With PET-OMat-S (machine-learned potential), we obtain for Ge2SnN4 [R3m] a shear modulus (Hill average) of 122.0 GPa, a Young's modulus (Hill average) of 300.2 GPa, an elastic constant C11 of 379.1 GPa, an elastic constant C12 of 107.9 GPa, an elastic constant C13 of 75.37 GPa and an elastic constant C33 of 394.2 GPa.
With PET-OMat-S (machine-learned potential), we obtain for Ta2TiVSi4 [P2/m] a shear modulus (Hill average) of 45.76 GPa and a Young's modulus (Hill average) of 123.8 GPa.